DFT results

Compound; Symmetry; Case; Theory; Remark; Result
hexagonal BaMo3Te3; P63/m; -; PET-MAD-S 1.6 (machine-learned potential); -; "isotropic shear modulus μ (Hill approximation) 24.62 GPa; polycrystalline Young's modulus (Hill) 62.18 GPa; elastic stiffness constant C11 59.72 GPa; elastic stiffness constant C12 28.38 GPa; elastic stiffness constant C13 26.82 GPa; elastic stiffness constant C33 129.2 GPa"
CaB2H8; P42/m; -; HSE06; -; "calculated widest DOS gap near the Fermi level EF 6.495 eV; calculated HOMO-LUMO energy gap ΔEHL 6.495 eV"
monoclinic ZrSnSe4; P2/m; free-standing 2D crystal, 2-layer; r²SCAN+D3(BJ); -; "avg. NN distance rNN 2.686 Å; thickness t measured between outermost atomic centres 9.376 Å; mean interlayer d-spacing 6.220 Å"
tetragonal TiTa4Mo5(110) slab; P4/mmm; slab thickness = 6.8 Å; r²SCAN+D3(BJ)-ATM; doubtful; N(E) within ~0.2 eV of EF 0.929 states/eV per atom
tetragonal Cs2AuH5; I4mm; -; HSE06; -; "unit-cell parameter a 6.309 Å; c-axis lattice parameter 9.457 Å; mass per unit volume 4.127 g/cm³; avg. NN distance rNN 2.058 Å; min. internuclear distance 1.636 Å"
monoclinic Li2CuRhO4; P2/m; neutral Li vacancy (6-fold site), 32-atom supercell; r2SCAN; doubtful: the cells may be in different spin or electronic states, so their differences needn't come from the stated change; "N(E) within ~0.4 eV of EF 0.318 states/eV per atom; spin polarization near EF -73.62 %"
hexagonal La2PdAgGe2(11-20) slab; P-6m2; slab thickness = 4.4 Å; HISS; -; calculated Eg 0.0 eV
rhombohedral LiAuH2(11-20) slab; R-3m; slab thickness = 11.0 Å; PET-OMAD-S (machine-learned potential); -; surface formation energy 0.4 J/m^2